First-principles data

Within GAM, CdCuLa2 in No. 123 is found to have a volume of 29.1 Å^3/atom.
MgS6Sr5 in No. 12 (ε_[010] = -2.4%, uniaxial) was studied in PBEsol, where its volume equals 24.8 Å^3/atom.
BiCuSr in No. 109 was studied in r2SCAN+D3(BJ), where its volume equals 27.4 Å^3/atom.
HfNiRu2Zr2 in No. 107 was studied in r2SCAN, where its volume equals 16.9 Å^3/atom.
Within MACE-MPA-0 (machine-learned potential), CaCoSn in No. 129 is found to have a volume of 22.4 Å^3/atom.
Within PET-MAD-S 1.6 (machine-learned potential), ClGeSr in No. 166 is found to have a volume of 28.4 Å^3/atom.
N in No. 15 was studied in r2SCAN+D3(BJ), where its volume equals 19.6 Å^3/atom.
Within revPBE0, F6InNaRb2 in No. 87 (remark: doubtful) is found to have a volume of 17.6 Å^3/atom.